PET-MAD-S 1.6 (machine-learned potential) run on AgSnSiAs3 (P1, No. 1) finished: V/N = 25.0 A^3/atom
HSEsol run on ZnGa2SeTe3 (P1, No. 1) finished: V/N = 28.0 A^3/atom
HSE06 run on Cs2SO3 (P-3m1) finished: V/N = 24.0 A^3/atom
PBEsol run on AlB2-type BaGa2 (P6/mmm, No. 191) finished: V/N = 27.8 A^3/atom
rVV10 run on Zr2TaSnSe8 (Pm, No. 6) finished: V/N = 25.9 A^3/atom
MACE-MPA-0 (machine-learned potential) run on Pt4Pd3 (Immm, No. 71) finished: V/N = 15.5 A^3/atom
r2SCAN run on CaNbIr2Al (F222, No. 22) finished: V/N = 19.3 A^3/atom
PBEsol run on Sr2Ni2GeSi (P4mm) finished: V/N = 22.6 A^3/atom
r2SCAN run on ZrSnTe4 (Imma, No. 74) finished: V/N = 33.6 A^3/atom
PBEsol run on PuOF (P4/nmm, No. 129) finished: V/N = 14.4 A^3/atom
r2SCAN run on GaAl3N2As2 (P1, No. 1) finished: V/N = 15.7 A^3/atom
PET-OMat-S (machine-learned potential) run on Sc3TiNi3Pd (C2/c) finished: V/N = 15.9 A^3/atom